Computed values

Within DFT (LDA), the (001) surface of C54 TiSi2 (Fddd) (6.3 Å film) is found to have a mean NN distance of 2.509 Å, an extent of the slab's atomic coordinates along the surface normal of 4.271 Å and a shortest nearest-neighbor distance of 2.492 Å. Within r2SCAN+D3(BJ)-ATM, Al₆As₅P (P31m) is found to have a bulk modulus B of 80 GPa.